DFT results

- BaPt2Zn3 (space group P6/mmm): DFT-r2SCAN calculated density 10.24 g/cc, energy above the lowest-energy combination of other phases 31 meV atom⁻¹, E_coh 3.57 eV/atom, electronic DOS g(EF) 0.33 per eV per atom
- Pb2HgF6 (space group P-62c): r2SCAN+rVV10 calculated density 9.40 g/cc, energy above the lowest-energy combination of other phases 0 meV atom⁻¹, E_coh 3.64 eV/atom
- Lu3O4I (space group R-3m): DFT-PBE calculated density 8.83 g/cc, energy above the lowest-energy combination of other phases 125 meV atom⁻¹, E_coh 6.35 eV/atom
- BaSn3S4 (space group Pm): r2SCAN+rVV10 calculated density 4.96 g/cc, energy above the lowest-energy combination of other phases 36 meV atom⁻¹, E_coh 4.11 eV/atom
- CsPb2I5 (space group Cmmm): r2SCAN+rVV10 calculated density 5.30 g/cc, E_coh 2.74 eV/atom
- ScPdSi (space group Pnma): DFT-r2SCAN calculated density 6.01 g/cc, energy above the lowest-energy combination of other phases -24 meV atom⁻¹, E_coh 5.27 eV/atom, electronic DOS g(EF) 0.49 per eV per atom
- PI3·H2O (space group Cm): optB86b-vdW calculated density 3.92 g/cc
- KMgBr3 (space group Pm): DFT-r2SCAN calculated density 2.98 g/cc
- neptunium monotelluride (NpTe) (space group Fm-3m): r2SCAN+rVV10 calculated density 9.82 g/cc, energy above the lowest-energy combination of other phases -65 meV atom⁻¹, E_coh 4.96 eV/atom, electronic DOS g(EF) 0.80 per eV per atom
- Sc6MnBi2 (space group P-62m): DFT-r2SCAN calculated density 5.76 g/cc, energy above the lowest-energy combination of other phases -35 meV atom⁻¹, E_coh 4.05 eV/atom
- Cu2BeRe4O16 (space group I4122): DFT-r2SCAN calculated density 2.07 g/cc, energy above the lowest-energy combination of other phases 62 meV atom⁻¹, E_coh 5.41 eV/atom
- ZrNbAs (space group Pnma): DFT-r2SCAN calculated density 7.85 g/cc, energy above the lowest-energy combination of other phases -97 meV atom⁻¹, E_coh 5.99 eV/atom, electronic DOS g(EF) 0.46 per eV per atom